Au₃Cr₂F₁₂ [P3̄1m] by r2SCAN+U => magnetic moment per atom 0.18 μ_B/atom
Th₃Ni₃Sb₄ [I4̄3d] by DFT (r2SCAN) => magnetic moment per atom 0.00 μ_B/atom
HgInGaSe4 [I-4] by HSE06+D3 => magnetic moment per atom 0.00 μ_B/atom
Li₃Fe₂O₅ [C2/m] by DFT (r2SCAN) => magnetic moment per atom 0.70 μ_B/atom
barium zirconium borate [R3̄m] by DFT (r2SCAN) => magnetic moment per atom 0.00 μ_B/atom
NbMnSi [P-62m] by DFT (r2SCAN) => magnetic moment per atom 0.00 μ_B/atom
NaIrGe [I4̄2m] by DFT (r2SCAN) => magnetic moment per atom 0.00 μ_B/atom
Ta5Sb4 [I4/m] by DFT-PBE => magnetic moment per atom 0.00 μ_B/atom
Ti(PO₄)F [C2/c] by r2SCAN+rVV10 => magnetic moment per atom 0.00 μ_B/atom
CsOs(PO₄)₂ [C2/m] by DFT (r2SCAN) => magnetic moment per atom 0.00 μ_B/atom
KAu₂As [R3̄m] by HSEsol => magnetic moment per atom 0.00 μ_B/atom
NaGaH₃ [C2/m] by DFT (r2SCAN) => magnetic moment per atom 0.00 μ_B/atom
Li₂FeF₄ [P2₁/c] by r2SCAN+U => magnetic moment per atom 0.00 μ_B/atom
CdMnRhO₄ [Imma] by DFT (r2SCAN) => magnetic moment per atom 0.00 μ_B/atom
hexagonal lanthanum hydroxide by r2SCAN+D4 => magnetic moment per atom 0.00 μ_B/atom
Cs₂ScInI₆ [Fm3̄m] by r2SCAN+rVV10 => magnetic moment per atom 0.00 μ_B/atom